DFT results

* ferroelectric orthorhombic (Pca2_1) Hf0.5Zr0.5O2(001) sandwiched between RuAl(110) electrodes under short-circuit conditions, thickness 8 cation planes, ordered alloy, CsCl-structured RuAl at the film's in-plane lattice, abrupt single-domain model, polarization from the cubic fluorite reference, 1/2 O per outermost cation added at the top interface, P pointing down, away from the top interface: r2SCAN+rVV10 (remark: not checked against measurements; includes any change in the interface's reconstruction) formation energy of the O-rich interface from the stoichiometric one, referenced to O2 at 0 K without correction -3.66 eV per O added